## H<sub>2</sub>S adsorption on AlN(0001) covered by NH<sub>2</sub> on 0.75 and NH<sub>3</sub> on 0.25 of the top Al atoms, non-dissociative adsorption, θ = 1.00 nm⁻²
r2SCAN+rVV10 results
remark: the slab has an unscreened polarization field
net Bader charge on the adsorbate: -0.04 e
vacuum level shift on adsorption: 0.28 eV

## N<sub>2</sub>O on H-terminated Si<sub>0.5</sub>Ge<sub>0.5</sub>(100)-(2×1), with one H per dimer atom, non-dissociative adsorption, θ = 0.82 nm⁻²
r2SCAN+rVV10 results
remark: one random arrangement of the alloy; at best metastable, as a reacted form is lower in r2SCAN+rVV10
net Bader charge on the adsorbate: -0.03 e
vacuum level shift on adsorption: 0.03 eV

## atomic Co adsorbed on Si-terminated CoSi2(111) precovered with 16.1 Si per nm², simulation cell of 1.12 nm² in the surface plane
rev-vdW-DF2 results
net Bader charge on the adsorbate: -0.32 e
work function change on adsorption: -0.01 eV
highest harmonic wavenumber of the adsorbate: 216 cm-1

## OOH adsorbed on Ir(111)
rev-vdW-DF2 results
remark: some starts fell apart, so it may be short-lived
net Bader charge on the adsorbate: -0.40 e
work function change on adsorption (one adsorbate per 1.03 nm²): -0.49 eV
highest harmonic wavenumber of the adsorbate: 3547 cm-1

## clean InP(110) with adsorbed MoCl<sub>5</sub>, non-dissociative adsorption, θ = 0.68 nm⁻²
r2SCAN+rVV10 results
remark: partly dissociated, with a bond stretched by over 18%
net Bader charge on the adsorbate: -1.08 e
vacuum level shift on adsorption: 0.75 eV
magnitude of the adsorbate's Hirshfeld spin moment: 2.00 μB

## clean NiAl(110) with adsorbed MoOCl<sub>4</sub>, non-dissociative adsorption, θ = 1.08 nm⁻²
r2SCAN+rVV10 results
remark: at best metastable, as a reacted form is lower in r2SCAN+rVV10
net Bader charge on the adsorbate: -2.06 e
work function change on adsorption: 0.86 eV
magnitude of the adsorbate's Hirshfeld spin moment: 1.45 μB

## SiH adsorbed on the Si-terminated (112) surface of tetragonal MoSi<sub>2</sub>
rev-vdW-DF2 results
remark: the surface itself rearranges
net Bader charge on the adsorbate: -0.03 e
work function change on adsorption (one adsorbate per 1.24 nm²): -0.05 eV
highest harmonic wavenumber of the adsorbate: 2104 cm-1

## NH3 adsorbed on GaAs(100)-(2×2), ending in As-S pairs, coverage 0.78 per nm², intact
r2SCAN+rVV10 results
net Bader charge on the adsorbate: 0.13 e
vacuum level shift on adsorption: -0.44 eV

## CH<sub>3</sub>C(O)CHC(CH<sub>2</sub>)O/CoSi(100) with mixed Co/Si termination
rev-vdW-DF2 results
net Bader charge on the adsorbate: -1.62 e
work function change on adsorption (one adsorbate per 1.17 nm²): -0.20 eV
highest harmonic wavenumber of the adsorbate: 3117 cm-1

## CH3CH(CH3)NCH adsorbed on Ni/Si-terminated NiSi(111)
rev-vdW-DF2 results
net Bader charge on the adsorbate: -1.77 e
work function change on adsorption (one adsorbate per 1.16 nm²): -0.64 eV
highest harmonic wavenumber of the adsorbate: 3018 cm-1

## SiOC(CF<sub>3</sub>)(CHC(CF<sub>3</sub>)(O))/Rh(211)
rev-vdW-DF2 results
net Bader charge on the adsorbate: -0.03 e
work function change on adsorption (one adsorbate per 1.78 nm²): 0.43 eV
highest harmonic wavenumber of the adsorbate: 3061 cm-1

## SiCl<sub>2</sub>/NH-terminated TiN(111), NH filling the next N layer, non-dissociative adsorption, θ = 1.08 nm⁻²
r2SCAN+rVV10 results
remark: an idealized termination
net Bader charge on the adsorbate: 1.51 e
work function change on adsorption: 1.64 eV

## AlCl3 on clean GaSb(110), non-dissociative adsorption, θ = 0.63 nm⁻²
r2SCAN+rVV10 results
net Bader charge on the adsorbate: -0.09 e
vacuum level shift on adsorption: 0.45 eV

## cyclo[CCHCHCHCHCH]* on Ru/Si-terminated CsCl-type RuSi(110)
rev-vdW-DF2 results
net Bader charge on the adsorbate: -0.79 e
work function change on adsorption (one adsorbate per 0.97 nm²): -0.79 eV
highest harmonic wavenumber of the adsorbate: 3102 cm-1

## NH adsorbed on bare α-Al2O3(0001), coverage 0.73 per nm², intact
r2SCAN+rVV10 results
net Bader charge on the adsorbate: -0.49 e
vacuum level shift on adsorption: 0.08 eV
magnitude of the adsorbate's Hirshfeld spin moment: 0.00 μB

## clean In<sub>0.5</sub>Ga<sub>0.5</sub>As(110) with adsorbed NH<sub>2</sub>, non-dissociative adsorption, θ = 0.69 nm⁻²
r2SCAN+rVV10 results
remark: the alloy is an ordered stand-in
net Bader charge on the adsorbate: -0.54 e
vacuum level shift on adsorption: -0.10 eV
magnitude of the adsorbate's Hirshfeld spin moment: 0.02 μB

## Si<sub>2</sub>H<sub>6</sub>/C54-TiSi<sub>2</sub>(111) (Si termination, Br precoverage 8.8 nm⁻²), simulation cell of 1.36 nm² in the surface plane
rev-vdW-DF2 results
remark: the surface itself rearranges; the layer has a lower arrangement that the search missed; may include a further rebuilding of the surface; the layer is metastable
net Bader charge on the adsorbate: 0.00 e
work function change on adsorption: -0.03 eV
highest harmonic wavenumber of the adsorbate: 2167 cm-1

## SF<sub>6</sub> on hydroxylated hexagonal La<sub>2</sub>O<sub>3</sub>(0001) at 10.0 OH nm⁻², non-dissociative adsorption, θ = 0.83 nm⁻²
r2SCAN+rVV10 results
remark: one of several forms of this termination; the surface is metastable, as it has a lower form; at best metastable, as a reacted form is lower in r2SCAN+rVV10
net Bader charge on the adsorbate: -0.05 e
vacuum level shift on adsorption: -0.02 eV

## AlCl3 adsorbed on Si(100)-(2×1) with one NH2 and one H per dimer, all NH2 on the same side of the row, non-dissociative adsorption, θ = 0.85 nm⁻²
r2SCAN+rVV10 results
net Bader charge on the adsorbate: -0.02 e
vacuum level shift on adsorption: 1.16 eV

## Ru(CH<sub>2</sub>CHCHCH<sub>2</sub>) adsorbed on O-precovered Ru(0001) with 11.8 O atoms per nm², simulation cell of 1.02 nm² in the surface plane
rev-vdW-DF2 results
net Bader charge on the adsorbate: 0.68 e
work function change on adsorption: -1.36 eV
highest harmonic wavenumber of the adsorbate: 3117 cm-1

## Hf(NH)I/HfN(100) with mixed Hf/N termination
rev-vdW-DF2 results
remark: the program warned about an electronic state
net Bader charge on the adsorbate: -0.57 e
work function change on adsorption (one adsorbate per 1.03 nm²): 0.57 eV
highest harmonic wavenumber of the adsorbate: 3443 cm-1

## NO adsorbed on α-quartz SiO2(0001) with 9.7 geminal silanols per nm², coverage 0.70 per nm², intact
r2SCAN+rVV10 results
net Bader charge on the adsorbate: 0.00 e
vacuum level shift on adsorption: -0.04 eV
magnitude of the adsorbate's Hirshfeld spin moment: 0.97 μB

## aniline adsorbed on fluorinated monoclinic HfO2(001), with 7.6 bridging F per nm², non-dissociative adsorption, θ = 0.95 nm⁻²
r2SCAN+rVV10 results
remark: one of several forms of this termination; the surface is metastable, as it has a lower form
net Bader charge on the adsorbate: 0.12 e
vacuum level shift on adsorption: -0.77 eV

## In(acac)3 adsorbed on bare Cu(111), coverage 0.67 per nm², intact
r2SCAN+rVV10 results
remark: partly dissociated, with a bond stretched by over 18%; at best metastable, as a reacted form is lower in r2SCAN+rVV10
net Bader charge on the adsorbate: -0.73 e
work function change on adsorption: -1.39 eV